Formula & Symmetry & Theory & Volume [Å³/atom] \\
\hline
SrYAu2Ga2 & P-3m1 & DFT-r2SCAN & 22.9 \\
V₄Mo₃W intermetallic & Fmmm & DFT-PBEsol & 14.2 \\